When Mg3IrPt2 [Cmmm] is calculated with r²SCAN, the reflectivity for light of wavelength 450 nm is 59 %, the reflectivity for light of wavelength 550 nm is 66 %, the reflectivity for light of wavelength 633 nm is 69 % and the reflectivity for light of wavelength 650 nm is 69 %. We ran r²SCAN on TiTaAl [P63/mmc] and found that its formation energy is -0.3 eV per atom.